Simulation summary

formula  case  functional  remark  result
amorphous phase of InGaZnO₄ (270 K/ps quench)  O atom (bonded to 1 Ga and 2 Zn; 3.53 Å from the defect) at an O vacancy holding one H (charge -1; as H on metal; the missing O was bonded to 1 In, 1 Ga and 2 Zn; nearest metals Ga at 1.9 Å, In at 2.2 Å, Zn at 2.2 Å, Zn at 2.7 Å and Zn at 3.6 Å)  LAK on r²SCAN geometries  such values missed their lab check; a learned potential made the glass; it may ionize in a larger cell; metals trap two of the electrons, and in HSE06 such forms are almost never as stable as charge +1  oxygen-17 quadrupolar coupling C_Q 4.61 MHz
amorphous In-Ga-Zn oxide (In:Ga:Zn = 1:1:4)  O atom (bonded to 2 In, 1 Ga and 1 Zn; to 1 In, 2 Ga and 1 Zn without the defect; 1.42 Å from the defect) at an O vacancy (charge +2; the missing O was bonded to 2 In, 1 Ga and 1 Zn; nearest metals In at 1.9 Å, Zn at 2.0 Å, Ga at 2.4 Å, In at 2.6 Å and Zn at 3.2 Å)  LAK on r²SCAN geometries  such values missed their lab check; a learned potential made the glass; the sign means little, as η is near 1  oxygen-17 quadrupolar coupling C_Q -1.96 MHz
amorphous In-Ga-Zn-O (In:Ga:Zn = 4:1:1)  O atom (bonded to 2 In and 1 Ga at 1.85 to 2.09 Å), quenched sample no. 4, free of defects  HSE06 on r²SCAN geometries  such values missed their lab check; a learned potential made the glass  oxygen-17 quadrupolar coupling C_Q 6.18 MHz
amorphous In-Ga oxide (In:Ga = 1:1)  O atom (bonded to 2 In and 1 Ga; 2.85 Å from the defect) at an O vacancy (charge 0; the missing O was bonded to 1 In and 2 Ga; nearest metals Ga at 1.4 Å, Ga at 1.6 Å, In at 2.6 Å, In at 3.8 Å and In at 3.9 Å)  LAK on r²SCAN geometries  such values missed their lab check; a learned potential made the glass  oxygen-17 quadrupolar coupling C_Q 4.04 MHz
amorphous In-Ga-Zn oxide (In:Ga:Zn = 1:3:6)  O atom (bonded to 2 In and 2 Zn; 3.68 Å from the defect) at an O vacancy holding one H (charge -1; as H on metal; the missing O was bonded to 1 In and 2 Zn; nearest metals Zn at 1.8 Å, In at 2.1 Å, Zn at 2.8 Å, Zn at 2.8 Å and Zn at 3.0 Å)  r2SCAN  such values missed their lab check; a learned potential made the glass; it may ionize in a larger cell; metals trap two of the electrons, and in HSE06 such forms are almost never as stable as charge +1  oxygen-17 quadrupolar coupling C_Q 2.41 MHz; ηQ 0.78
non-crystalline In-Ga oxide of metal composition In:Ga = 3:1  O atom (bonded to 4 In; 3.98 Å from the defect) at an O vacancy holding one H (charge -1; as H on metal; the missing O was bonded to 3 In and 1 Ga; nearest metals Ga at 1.3 Å, In at 1.7 Å, In at 2.6 Å, In at 2.6 Å and In at 3.7 Å)  HSE06 on r²SCAN geometries  such values missed their lab check; a learned potential made the glass; metals trap two of the electrons, and in HSE06 such forms are almost never as stable as charge +1  oxygen-17 quadrupolar coupling C_Q 1.71 MHz
non-crystalline In-Zn oxide of metal composition In:Zn = 1:1  O atom (bonded to 3 In; 2.98 Å from the defect) at an O vacancy (charge 0; the missing O was bonded to 1 In and 3 Zn; nearest metals Zn at 1.5 Å, Zn at 1.7 Å, Zn at 1.7 Å, Zn at 2.7 Å and In at 3.0 Å)  HSE06 on r²SCAN geometries  such values missed their lab check; a learned potential made the glass; it may ionize in a larger cell; includes a lasting rearrangement of the glass  oxygen-17 quadrupolar coupling C_Q 4.45 MHz
amorphous In-Ga-Zn-O (In:Ga:Zn = 3:1:1)  O atom (bonded to 3 In and 1 Zn; 2.81 Å from the defect) at an O vacancy holding one H (charge +1; as H on metal; the missing O was bonded to 2 In and 2 Zn; nearest metals Zn at 2.0 Å, In at 2.1 Å, In at 2.4 Å, Zn at 2.6 Å and Zn at 3.1 Å)  r2SCAN  such values missed their lab check; a learned potential made the glass  oxygen-17 quadrupolar coupling C_Q 2.31 MHz; ηQ 0.48
amorphous In-Ga-Zn-O (In:Ga:Zn = 2:2:1)  O atom (bonded to 2 In, 1 Ga and 1 Zn at 1.90 to 2.36 Å), quenched sample no. 3, free of defects  r²SCAN with semicore states  such values missed their lab check; a learned potential made the glass  oxygen-17 quadrupolar coupling C_Q -1.64 MHz
amorphous-phase Ga₂O₃  O atom (bonded to 3 Ga; 2.37 Å from the defect) at an O vacancy holding two H (charge 0; as two H on metals; the missing O was bonded to 4 Ga; nearest metals Ga at 1.8 Å, Ga at 2.1 Å, Ga at 2.2 Å, Ga at 2.3 Å and Ga at 3.2 Å)  LAK on r²SCAN geometries  such values missed their lab check; a learned potential made the glass  oxygen-17 quadrupolar coupling C_Q 4.25 MHz
amorphous In-Ga-Zn oxide (In:Ga:Zn = 2:1:1)  O atom (bonded to 1 In and 2 Ga; 3.43 Å from the defect) at an O vacancy (charge +2; the missing O was bonded to 2 In and 1 Ga; nearest metals In at 2.2 Å, Ga at 2.9 Å, Zn at 3.2 Å, In at 3.4 Å and Ga at 3.8 Å)  HSE06 on r²SCAN geometries  such values missed their lab check; a learned potential made the glass  oxygen-17 quadrupolar coupling C_Q 5.58 MHz
non-crystalline In-Ga oxide of metal composition In:Ga = 1:2  O atom (bonded to 3 In and 1 Ga; 3.43 Å from the defect) at an O vacancy (charge 0; the missing O was bonded to 2 In and 1 Ga; nearest metals Ga at 1.6 Å, In at 1.9 Å, In at 2.4 Å, Ga at 3.0 Å and Ga at 3.4 Å)  LAK on r²SCAN geometries  such values missed their lab check; a learned potential made the glass; the sign means little, as η is near 1  oxygen-17 quadrupolar coupling C_Q 2.18 MHz
amorphous In-Ga-Zn oxide (In:Ga:Zn = 3:1:2)  O atom (bonded to 2 In and 1 Zn; 2.95 Å from the defect) at interstitial H (charge -1; as H on metal; nearest metals Zn at 1.8 Å, In at 1.9 Å, Zn at 2.5 Å, In at 2.7 Å and Ga at 3.3 Å)  r2SCAN  such values missed their lab check; a learned potential made the glass; usually not the lowest form at this charge; includes a lasting rearrangement of the glass  oxygen-17 quadrupolar coupling C_Q 5.63 MHz; ηQ 0.24
amorphous In-Ga-Zn-O (In:Ga:Zn = 5:1:6)  O atom (bonded to 3 In and 1 Zn; 3.45 Å from the defect) at an O vacancy (charge 0; the missing O was bonded to 1 In, 1 Ga and 2 Zn; nearest metals Ga at 1.5 Å, In at 2.0 Å, Zn at 2.1 Å, Zn at 2.8 Å and Zn at 2.9 Å)  LAK on r²SCAN geometries  such values missed their lab check; a learned potential made the glass  oxygen-17 quadrupolar coupling C_Q 2.50 MHz
non-crystalline Ga-Zn oxide of metal composition Ga:Zn = 1:2  O atom (of a hydroxyl; neighbours Ga at 1.97 Å (which has 4 O), Zn at 1.98 Å (4 O); H at 0.979 Å; 0.98 Å from the defect) at interstitial H (charge +1; as a hydroxyl; nearest metals Zn at 2.3 Å, Ga at 2.4 Å, Ga at 2.8 Å, Zn at 3.0 Å and Zn at 3.1 Å)  LAK on r²SCAN geometries  such values missed their lab check; a learned potential made the glass; includes a lasting rearrangement of the glass  oxygen-17 quadrupolar coupling C_Q 6.50 MHz; ηQ 0.78
non-crystalline In-Zn oxide of metal composition In:Zn = 2:1  O atom (bonded to 3 In at 2.10 to 2.16 Å), quenched sample no. 1, free of defects  LAK on r²SCAN geometries  such values missed their lab check; a learned potential made the glass  oxygen-17 quadrupolar coupling C_Q 3.10 MHz
amorphous In-Ga-Zn-O (In:Ga:Zn = 4:2:3)  O atom (bonded to 3 In and 1 Zn at 2.08 to 2.35 Å), quenched sample no. 2, free of defects  HSE06 on r²SCAN geometries  such values missed their lab check; a learned potential made the glass  oxygen-17 quadrupolar coupling C_Q 4.10 MHz
amorphous-phase In₂O₃  O atom (neighbours In at 2.08 Å (which has 4 O), In at 2.19 Å (4 O), In at 2.24 Å (5 O), In at 2.29 Å (7 O); 2.55 Å from the defect) at an O vacancy (charge 0; the missing O was bonded to 3 In; nearest metals In at 1.8 Å, In at 1.8 Å, In at 2.5 Å, In at 3.4 Å and In at 3.7 Å)  HSE06 on r²SCAN geometries  such values missed their lab check; a learned potential made the glass  oxygen-17 quadrupolar coupling C_Q -3.56 MHz; ηQ 0.50
amorphous In-Ga-Zn-O (In:Ga:Zn = 1:1:2)  O atom (bonded to 1 Ga and 3 Zn; 2.72 Å from the defect) at an O vacancy (charge +2; the missing O was bonded to 2 In and 2 Zn; nearest metals Zn at 1.7 Å, In at 2.6 Å, Ga at 3.0 Å, Zn at 3.1 Å and Zn at 3.2 Å)  LAK on r²SCAN geometries  such values missed their lab check; a learned potential made the glass; includes a lasting rearrangement of the glass; the sign means little, as η is near 1  oxygen-17 quadrupolar coupling C_Q -1.93 MHz
amorphous In-Ga-Zn-O (In:Ga:Zn = 1:3:2)  O atom (bonded to 1 In, 1 Ga and 1 Zn; 3.21 Å from the defect) (the higher in coupling of 2 such) at an O vacancy (charge +2; the missing O was bonded to 2 Ga and 1 Zn; nearest metals Ga at 2.3 Å, Zn at 2.7 Å, Ga at 3.2 Å, Ga at 3.4 Å and Zn at 3.5 Å)  HSE06 on r²SCAN geometries  such values missed their lab check; a learned potential made the glass  oxygen-17 quadrupolar coupling C_Q 6.57 MHz